Simulation summary

| Formula | Case | Method | Remark | C_Q (e²qQ/h) of ¹⁷O [MHz] | EFG tensor asymmetry |
|---|---|---|---|---|---|
| amorphous InGaZnO4 | O atom (bonded to 1 In and 2 Zn; 3.22 Å from the defect) at an O vacancy holding one H (charge +1; as H on metal; the missing O was bonded to 1 In and 3 Zn; nearest metals Zn at 1.8 Å, Zn at 2.0 Å, In at 2.2 Å, Zn at 2.6 Å and Ga at 3.3 Å) | DFT-r2SCAN | such values missed their lab check; a learned potential made the glass | 5.29 | 0.53 |